First-principles data

Calculations on Ag2Te3 [Fdd2, no. 43] with Meep, on r2SCAN+rVV10 yield a wire grid polarizer contrast ratio at 365 nm of 22.9 dB and a wire-grid transmittance T at λ = 365 nm of 65 %. Calculations on K4ZnO3 [Cc, no. 9] with r2SCAN, of the electrons alone, at long wavelengths yield a Δn of 0.078 and a refractive index of 1.703.